First-principles data

Compound; Space group; Case; Theory; Result
Mg2Ta2Ir3; R-3m, No. 166; Ag incorporated on the Ir sublattice (11-fold site), site fraction 1/12; r2SCAN; "a 4.435 Å; unit-cell edge length c 21.95 Å; average of the 11 shortest interatomic distances from the doping site 2.868 Å; relative change in mean atomic volume 1.190 %"
Ca2Cu4AlGe3; C222, No. 21; Mn incorporated on the Cu sublattice (site 3 of 3), site fraction 1/12; r2SCAN; "a 5.749 Å; unit-cell parameter b 5.754 Å; unit-cell edge length c 10.47 Å; average of the 5 shortest interatomic distances from the doping site 2.533 Å; relative change in mean atomic volume 1.362 %"
Pd3Ag13; Amm2, No. 38; -; r2SCAN; "a 8.206 Å; unit-cell parameter b 7.944 Å; unit-cell edge length c 8.221 Å"
HgZnTe2; P3m1; -; r2SCAN; "a 4.469 Å; unit-cell edge length c 14.80 Å"
manganese germanium nitride (MnGeN2); Pna2_1, No. 33; Al incorporated on the Ge sublattice, site fraction 1/8; r2SCAN; "a 5.471 Å; unit-cell parameter b 6.615 Å; unit-cell edge length c 5.182 Å; average of the 4 shortest interatomic distances from the doping site 1.877 Å; relative change in mean atomic volume -0.967 %"
ordered Rb2Cd0.5Zn0.5Sn; C2/m, No. 12; Ag incorporated on the Zn sublattice, site fraction 1/4; r2SCAN; "a 8.605 Å; unit-cell parameter b 11.38 Å; unit-cell edge length c 6.675 Å; average of the 2 shortest interatomic distances from the doping site 2.740 Å; relative change in mean atomic volume 0.093 %"
In5NP4; I-4; -; r2SCAN; "a 9.028 Å; unit-cell edge length c 5.721 Å"
ZrNiZn3; P2_1/m, No. 11; -; r2SCAN; "a 5.960 Å; unit-cell parameter b 3.997 Å; unit-cell edge length c 6.433 Å; mass density 7.743 g/cm^3; mean nearest-neighbor separation 2.501 Å; angle β between the conventional lattice vectors a and c 104.4 °"
wolframite-type gallium orthotantalate; -; Na incorporated on the Ta sublattice, site fraction 1/8; r2SCAN; "a 4.605 Å; unit-cell parameter b 5.625 Å; unit-cell edge length c 5.016 Å; average of the 6 shortest interatomic distances from the doping site 2.222 Å; relative change in mean atomic volume 2.154 %"
Pt3Si; Pnma; Sn substituting for Si, 1 in 8; r2SCAN; "a 5.658 Å; unit-cell parameter b 7.671 Å; unit-cell edge length c 5.577 Å; average of the 6 shortest interatomic distances from the doping site 2.633 Å; relative change in mean atomic volume 1.946 %"
ordered ZnS0.5Se0.5; P1, No. 1; -; r2SCAN; "a 3.904 Å; unit-cell parameter b 3.904 Å; unit-cell edge length c 19.33 Å"
Y5Ge3; P63/mcm; Co substituting for Ge, 16.7% Co; r2SCAN; "a 8.396 Å; unit-cell edge length c 6.517 Å; average of the 11 shortest interatomic distances from the doping site 3.190 Å; relative change in mean atomic volume -1.030 %"
YAu; Cmcm, No. 63; -; r2SCAN; "a 3.741 Å; unit-cell parameter b 10.97 Å; unit-cell edge length c 4.637 Å; mass density 9.976 g/cm^3; mean nearest-neighbor separation 3.009 Å; shortest interatomic distance 3.009 Å"
Fe4CoNi3; I4/mmm, No. 139; Pt incorporated on the Ni sublattice (next to 2 Co, 8 Fe and 2 Ni), site fraction 1/12; PBEsol; "a 4.999 Å; unit-cell edge length c 7.013 Å; average of the 12 shortest interatomic distances from the doping site 2.544 Å; relative change in mean atomic volume 1.838 %"
NbIrCu4; F-43m; Pd substituting for Cu, 1 in 16; r2SCAN; "a 6.751 Å; average of the 6 shortest interatomic distances from the doping site 2.439 Å; relative change in mean atomic volume 1.500 %"
CaZn3Al; I4mm, No. 107; In incorporated on the Zn sublattice (4-fold site), site fraction 1/15; r2SCAN; "a 4.227 Å; unit-cell edge length c 10.87 Å; average of the 4 shortest interatomic distances from the doping site 2.691 Å; relative change in mean atomic volume 2.014 %"